{"compound": "NbPd₂Pt₄", "space_group": "#12", "method": "PET-OMAD-S (machine-learned potential)", "lowest q = 0 optical phonon frequency ν_opt (minus sign if imaginary) [cm-1]": 94.56}